Within r2SCAN ΔSCF on r2SCAN+rVV10 geometries, a surface Al atom (bonded to 3 N, and to Cl of the adsorbate; 1.9 Å below the adsorbate-free surface's top heavy atom) beside reacted Si2Cl6 (split into Cl5H2NSi2 (with NH2 from the slab, with no bond to the surface) and Cl (on Al)) on AlN(0001), with NH2 on three in four of the top Al atoms and NH3 on the rest (coverage 1.00 per nm²) (remark: its lab check passed, but had no case like this; the slab has an unscreened polarization field; other products may be lower) is found to have a core-hole screening contribution to the Al 2p3/2 BE shift relative to the substrate signal of 0.04 eV.